DFT results

We ran harmonic transition-state theory on RPBE//rev-vdW-DF2 on the reaction Ru(Me-amd)2(CO)2* → Ru(CH3NC(CH3)NCH2)(Me-amd)(CO)2* + H* on Ru(0001) precovered with 13.2 Al per nm² (1.59 nm² cell, Me-amd: N,N'-dimethylacetamidinate) (remark: the barrier may be too high, as the path starts above the reactants' lowest state; the surface itself rearranges; the layer rearranges into a higher form than its reference, and a lower one may exist; the search may have missed a lower arrangement of the layer; may be too fast, as any rise to the separated fragments isn't counted; the reactant is unbound in this method, so this means little) and found that its log10 of the forward rate constant in s⁻¹ (200 °C) is -11.2, its log10 of the forward rate constant in s⁻¹ (300 °C) is -7.1 and its log10 of the forward rate constant in s⁻¹ (400 °C) is -4.2. When the reaction Ir(EtCp)(CO)2* → Ir(CO)2* + (EtCp)* on Ir(111) precovered with 7.4 O per nm² (1.61 nm² cell) is calculated with harmonic transition-state theory on r²SCAN+rVV10//rev-vdW-DF2 (remark: the same calculation in rev-vdW-DF2 missed its lab check on clean surfaces' barriers; may be too fast, as any rise to the separated fragments isn't counted), the log10 of the forward rate constant in s⁻¹ (200 °C) is 9.2, the log10 of the forward rate constant in s⁻¹ (300 °C) is 9.9, the log10 of the forward rate constant in s⁻¹ (400 °C) is 10.5 and the log10 of the reaction probability per collision from the gas (300 °C, if the layer doesn't block it) is 0.0. When the reaction BHCl* → BH* + Cl* on Rh(100) is calculated with harmonic transition-state theory on rev-vdW-DF2 (remark: this method missed its lab check on barriers), the log10 of the forward rate constant in s⁻¹ (200 °C) is 12.6, the log10 of the forward rate constant in s⁻¹ (300 °C) is 12.6, the log10 of the forward rate constant in s⁻¹ (400 °C) is 12.6 and the log10 of the backward rate constant in s⁻¹ (300 °C, per site at unit coverages) is 0.7. We ran harmonic transition-state theory on optB88-vdW//rev-vdW-DF2 on *MoO(C6H6) → *Mo(C6H6) + *O on Mo(110) predosed with oxygen to 10.7 atoms nm⁻² (surface cell area 1.12 nm²) (remark: the same calculation in rev-vdW-DF2 missed its lab check on clean surfaces' barriers; the layer rearranges into a higher form than its reference, and a lower one may exist; the layer has a lower arrangement that the search missed; the barrier may be far too high, as the path may not begin at the reactant's lowest pose; may be too fast, as any rise to the separated fragments isn't counted) and found that its log10 of the forward rate constant in s⁻¹ (300 °C) is -1.3.